Computed values

- AgAuHgO₄ (P1̄): optB88-vdW mean electron mass 1.36 m_e